Simulation summary

Crystal & Space group & Case & Functional & Remark & Result \\
\hline
ruthenium metal & P6_3/mmc, hexagonal & F–vacancy complex, fluorine uptake from gaseous F2 at a site bordered by 3 Ru, counting the cost of creating the vacancy & PBEsol on rescaled r2SCAN geometries & not checked against measurements & solution energy (without zero-point energy) 2.10 eV; solution energy (with zero-point energy from r2SCAN) 2.12 eV \\
Ru in place of one Sc atom 2.6 Å below the Sc-terminated ScSi(010) surface & - & axes c < a < b & BEEF-vdW on rescaled rev-vdW-DF2 geometries & the same calculation in rev-vdW-DF2 missed its lab check on pure metals & substitution energy (Ru taken from solid Ru, Sc returned to solid Sc) 1.80 eV \\